Computed values

NH2 on α-cristobalite SiO2 (101) with 4.9 F per square nanometre, undissociated, 0.61 molecules/nm² by r²SCAN+rVV10 (remark: not checked against measurements) → adsorption energy (negative if bound) -0.30 eV
pyridine adsorbed on Si(111), with one CH3 on each top Si atom, undissociated, 0.87 molecules/nm² by RPBE-D3//r²SCAN+rVV10 (remark: not checked against measurements) → adsorption energy (negative if bound) -0.31 eV
SiMe3(NH2) adsorbed on hydroxylated α-Al2O3(0001), with 15.3 bridging OH per nm², coverage 0.73 per nm², intact by HSE06-D3//r²SCAN+rVV10 (remark: not checked against measurements) → adsorption energy (negative if bound) -0.79 eV
H2O2 adsorbed at the fluorinated (-111) face of monoclinic HfO2, 18.3 F per square nanometre, undissociated, 0.76 molecules/nm² by HSE06-D3//r²SCAN+rVV10 (remark: not checked against measurements; the surface is metastable, as it has a lower form; a bond of the surface opens) → adsorption energy (negative if bound) -0.98 eV